At the GGA-PBEsol level, the (11-20) surface of KCaBiI6 [P312] (15.8 Å film) shows a surface energy of 0.18 J/m².